DFT results

sapphire (alumina), La_Al–La_Al complex, charge +1, spin 1/2, about C1 symmetry, nucleus: Al with 6 O at 1.80 to 2.01 Å, 1.96 Å from the atom with the most spin; DD-PBE0 on HSE06 geometries; e²qQ/h of ²⁷Al 4.32 MHz; Voronoi atomic spin population ρ -0.009 electrons
aluminum nitride, point defect W_Al, charge +2, spin 1/2, about Cs symmetry, nucleus: Al with 4 N at 1.87 to 1.96 Å, 3.23 Å from the atom with the most spin; HSE06; e²qQ/h of ²⁷Al 6.26 MHz; electric field gradient asymmetry parameter 0.19; Voronoi atomic spin population ρ 0.012 electrons; site-projected net spin of s character (PAW sphere) 0.003 electrons; atomic p spin population ρp (PAW sphere) 0.006 electrons; d-projected spin magnetization within the atom's PAW sphere 0.002 electrons